First-principles data

Task: estimate the r²SCAN result for Ni-site Mn (Mn_Ni) in PtNiAl₃ intermetallic [P3m1] (1 in 6) (remark: doubtful).
Answer: substitution energy 1.6 eV

Task: estimate the PBEsol+D3 result for Al-site Cd (Cd_Al) in indium gallium aluminum oxide InGa₂AlO₆ [R3] (1 in 4) (remark: doubtful: it includes the strain energy of another functional's geometry).
Answer: substitution energy 6.9 eV

Q: What does r²SCAN give for Sn-site In (In_Sn) (8-fold site) in Sn₂Ge₂SeTe₃ [Pm] (1 in 8) (remark: doubtful: it includes the strain energy of another functional's geometry)?
A: The substitution energy is 0.3 eV.

Q: What does WC give for Ga substituting for Si in willemite-II Si3N4 [I-43d] (1 in 12) (remark: doubtful: it includes the strain energy of another functional's geometry)?
A: The substitution energy is 3.2 eV.

Task: estimate the MACE-MPA-0 (machine-learned potential) result for S-site P (P_S) in demicheleite-(I) (BiSI) (1 in 8) (remark: doubtful: it includes the strain energy of another functional's geometry).
Answer: substitution energy 1.6 eV

Task: estimate the GGA-PBEsol result for N substituting for C (site 4 of 5) in GeC [P3m1] (1 in 20) (remark: doubtful).
Answer: substitution energy 0.1 eV

Task: estimate the LAK result for Na substituting for K (10-fold site) in K4HgP2 [R-3m] (1 in 16) (remark: doubtful: it includes the strain energy of another functional's geometry).
Answer: substitution energy 0.3 eV

Q: What does GGA-PBEsol give for B-site P (P_B) in lithium rhodium boride LiRhB₂ [P-6m2] (1 in 12)?
A: The substitution energy is 0.9 eV.

Q: What does SevenNet-l3i5 (machine-learned potential) give for C substituting for N in Re2N [P63/mmc] (1 in 8)?
A: The substitution energy is 0.1 eV.

Q: What does SCAN give for Ba-site La (La_Ba) in BaSrZrGeO₆ [F-43m] (1 in 4) (remark: doubtful: it includes the strain energy of another functional's geometry)?
A: The substitution energy is 1.0 eV.

Q: What does PET-OMAD-S (machine-learned potential) give for Bi substituting for Ge (next to 1 Ge and 3 Si) in SiGe [Cm] (under -1% of biaxial strain in the (10-10) plane ({211} on the underlying cubic axes), 1 in 27)?
A: The substitution energy is 1.4 eV.

Task: estimate the GGA-PBEsol result for P-site As (As_P) (site 4 of 5) in gallium aluminum phosphide Ga₄AlP₅ [Cm] (1 in 15).
Answer: substitution energy 0.3 eV

Task: estimate the revPBE+D3 result for Ga substituting for Sn in SnGe2O6 [C2/c] (1 in 4) (remark: doubtful: it includes the strain energy of another functional's geometry).
Answer: substitution energy 1.1 eV

Q: What does GGA-PBE give for B-site Si (Si_B) (next to 6 B) in B₆As [R-3m] (1 in 24)?
A: The substitution energy is 2.2 eV.

Q: What does RPBE give for In-site Pb (Pb_In) in scandium indium gallium oxide ScInGa₂O₆ [R3] (1 in 4) (remark: doubtful: it includes the strain energy of another functional's geometry)?
A: The substitution energy is 2.4 eV.

Q: What does r²SCAN give for B substituting for Si (site 4 of 5) in Ge7Si5 [P3m1] (1 in 15)?
A: The substitution energy is 0.9 eV.

Q: What does GGA-PBE give for Ta substituting for W in WPt2 [Immm] (1 in 9) (remark: doubtful: it includes the strain energy of another functional's geometry)?
A: The substitution energy is -1.3 eV.

Q: What does r2SCAN+rVV10 give for Sb substituting for P in zinc-blende GaP [F-43m] (1 in 27)?
A: The substitution energy is 1.2 eV.

Task: estimate the vdW-DF2 result for P substituting for S in 1T-TiS2 [P-3m1] (under +1.5% of biaxial strain in the (0001) plane, 1 in 18) (remark: doubtful: it includes the strain energy of another functional's geometry).
Answer: substitution energy 2.4 eV

Q: What does PBE+D3 give for Sb-site Pb (Pb_Sb) (site 3 of 5) in BiSb₅Te₆ [P3m1] (1 in 15) (remark: doubtful: it includes the strain energy of another functional's geometry)?
A: The substitution energy is -0.3 eV.

Task: estimate the LDA result for Te-site Sb (Sb_Te) (site 1 of 4) in ZrGeTe₄ [Cmc2₁] (1 in 24) (remark: doubtful: it includes the strain energy of another functional's geometry).
Answer: substitution energy 0.7 eV

Q: What does RPBE give for C-site P (P_C) in titanium carbide Ti₂C [I4₁/amd] (1 in 8) (remark: doubtful: it includes the strain energy of another functional's geometry)?
A: The substitution energy is 0.8 eV.

Task: estimate the GGA-PBEsol result for Zn-site Cu (Cu_Zn) in zinc indium sulfide ZnIn₂S₄ [I4₁/amd] (1 in 4).
Answer: substitution energy 1.5 eV

Q: What does r²SCAN give for S-site Sb (Sb_S) (next to 1 Mg and 3 Zn) in magnesium cadmium zinc sulfide Mg₂CdZnS₄ [R3m] (1 in 16)?
A: The substitution energy is 3.2 eV.